Calculated properties

Bi2 O6 Se1 [Ccce] by r2SCAN meta-GGA => density of states effective mass for electrons 0.67 m_e, electron effective density of states (Nc) at 300 K 1.4e+19 cm^-3, splitting between the lowest and second-lowest conduction bands 0.84 eV, valence-band hole effective mass 2.2 m_e, mh* (DOS) 5.3 m_e, NV (300 K) 3.1e+20 cm^-3
GaGeS [R-3m] by r2SCAN+rVV10 shifted to the HSE06 gap => calculated absorption edge offset above Eg 0.56 eV, E_onset (direct absorption, α = 10/μm) 3.02 eV, direct contribution to the absorption coefficient at 589 nm 2.8 per μm, limiting efficiency of a 0.5-micrometre-thick solar cell based on the direct absorption spectrum 16.0 %
Ag1 Fe1 La4 [C2/c] by r2SCAN meta-GGA => Bader volume averaged over La sites 30.3 Å3, Bader volume averaged over Fe sites 23.9 Å3, Bader volume averaged over Ag sites 36.2 Å3
B2 Ca2 Fe1 Ru1 [P-4m2] by r2SCAN+rVV10 (remark: metallic, and in good metals electrons carry most of the heat) => bulk-to-shear modulus ratio 1.26, longitudinal wave velocity 4.95 km s⁻¹, sound velocity vT (shear mode) 3.08 km s⁻¹, Debye sound velocity vD 3.39 km s⁻¹, θD 380 K, minimum phonon thermal conductivity 0.87 W/m-K
body-centered cubic niobium metal by r2SCAN meta-GGA => L* value 78, a* 2, CIE b* -3, metric chroma C*ab 4
As1 Au1 Sn1 Te3 [P21/m] by r2SCAN+rVV10 => EFG Vzz (Sn) 7.89 ×10²¹ V/m², ηQ(Sn) 0.51, EFG Vzz (As) -3.42 ×10²¹ V/m², ηQ(As) 0.35, unsigned quadrupole coupling constant (QCC) of As 25.7 MHz, highest ν_NQR(As) 13.1 MHz
Cr1 P1 Zr1 [P4/nmm] by r2SCAN meta-GGA => ρ × λ (worst axis) 32.0 ×10⁻¹⁶ Ω m²
Cs1 Np1 S5 Sc1 [Cmcm] by r2SCAN+rVV10 => electron band mass 9.50 m_e